* PaHTeS (R3m, No. 160): r²SCAN+rVV10 energy above hull 0.0 meV/atom, cohesive energy 4.88 eV/atom, density 7.28 g/cm³, formation energy with spin-orbit coupling -1.214 eV/atom
* ZnAg₂Ca₄ (R-3m, No. 166): r2SCAN formation energy -0.20 eV/atom
* MoNCl₃ (P-1, No. 2): r²SCAN+rVV10 electrons per atom (filled shells, Mo 4d) 3.9, band centre from the valence band top (filled shells, Mo 4d) -3.31 eV, electrons per atom (filled shells, N 2p) 3.6, band centre from the valence band top (filled shells, N 2p) -2.75 eV, electrons per atom (filled shells, Cl 3p) 5.3, band centre from the valence band top (filled shells, Cl 3p) -1.64 eV
* Ga₂CuRh₃Mg₃ (P-62m, No. 189): r2SCAN reflectance (450 nm) 50 %, reflectance (550 nm) 52 %, reflectance (633 nm) 56 %, reflectance (650 nm) 57 %
* NaLi2InCl6 (R3): HSE06 calculated band gap 5.12 eV
* BaGe4O9 (P321): r2SCAN hole mass (along c) 1.7 m_e
* HfRhLi₄O₆ (C2, No. 5): HSE06 sizes of the largest moments within atomic spheres (Rh) 0.59 μB
* Hf3TiZn2 (P4mm): r2SCAN (remark: metallic, and in good metals electrons carry most of the heat) bulk over shear modulus 1.85, longitudinal sound speed 4.38 km/s, transverse sound speed 2.46 km/s, mean sound speed 2.73 km/s, Debye temperature 307 K, minimum lattice thermal conductivity 0.73 W/(m K)